Calculated properties

* TaNTe [No. 166]: DFT-LDA calculated energy band gap 0.00 eV
* ScIr₂Ga [No. 225], under biaxial strain of +1% in the (110) plane: HSE calculated energy band gap 0.00 eV
* AgBiOTe [No. 129]: GGA-PBEsol (remark: doubtful: the gap is so narrow that the bands may be crossed or inverted) calculated energy band gap 0.05 eV
* BeCuGaS₃ [No. 8], in the unit cell of BeCuGaSe₃: DFT-LDA calculated energy band gap 0.32 eV
* CdAsS₂Br [No. 12]: HSE calculated energy band gap 1.75 eV
* MnHgCl₂ [No. 12], under biaxial strain of +2.4% in the (010) plane: HSE (remark: doubtful: it relaxed to a cell whose proportions differ from the given one's by over 8%) calculated energy band gap 2.68 eV
* KNaCaSn [No. 216]: TASK calculated energy band gap 1.87 eV
* GeSiN2O [Cm], +0.5% biaxial strain in the (001) plane: BLYP calculated energy band gap 3.83 eV